1. wurtzite AlN (P63mc), Ca on Al's site, charge 0, spin 1/2, about Cs symmetry, nucleus: N with 3 Al at 1.90 to 1.94 Å and 1 Ca at 2.22 Å, with the most spin: HSE06 principal ¹⁴N hyperfine value (smallest in size) -12.3 MHz, principal ¹⁴N hyperfine value (middle in size) -12.3 MHz, principal ¹⁴N hyperfine value (largest in size) 94.5 MHz, core-polarization part of the isotropic ¹⁴N hyperfine coupling -35.4 MHz
2. beta-Si3N4 (#176), C_Si-Ti_Si pair, charge +1, spin 1/2, about C1 symmetry, nucleus: N with 2 Si at 1.72 Å, with the most spin: HSE06 principal ¹⁴N hyperfine value (smallest in size) -12.7 MHz, principal ¹⁴N hyperfine value (middle in size) -13.4 MHz, principal ¹⁴N hyperfine value (largest in size) 98.6 MHz, core-polarization part of the isotropic ¹⁴N hyperfine coupling -36.8 MHz
3. hexagonal GaN, Ir_Ga center, charge -1, spin 3/2, about C3v symmetry, nucleus: N with 3 Ga at 1.90 Å and 1 Ir at 2.11 Å, 2.11 Å from the atom with the most spin: HSE06 principal ¹⁴N hyperfine value (smallest in size) 3.70 MHz, principal ¹⁴N hyperfine value (middle in size) 3.70 MHz, principal ¹⁴N hyperfine value (largest in size) 6.77 MHz, core-polarization part of the isotropic ¹⁴N hyperfine coupling -1.76 MHz